Calculated properties

an O vacancy with added 2 Cl near the interface of amorphous SiO2 on amorphous InGaZnO4 (model 2), 1.2 Å into the amorphous InGaZnO4 from interface 1 by r2SCAN meta-GGA (remark: one site in one model; includes a wider rearrangement of the stack; not checked against measurements) -> E_bind(2 Cl) referenced to free atoms, positive for binding, q = +1 for both initial and final states 4.57 eV, E_bind(2 Cl) referenced to free atoms, positive for binding, q = 0 for both initial and final states 6.04 eV
missing O atom with 2 Cl atoms added, near the boundary of amorphous HfO2 on amorphous In2O3, 0.6 Å into the amorphous In2O3 from interface 1 by HSE06 hybrid DFT (remark: one site in one model; includes a wider rearrangement of the stack; not checked against measurements) -> E_bind(2 Cl) referenced to free atoms, positive for binding, q = +1 for both initial and final states 3.04 eV, E_bind(2 Cl) referenced to free atoms, positive for binding, q = 0 for both initial and final states 3.89 eV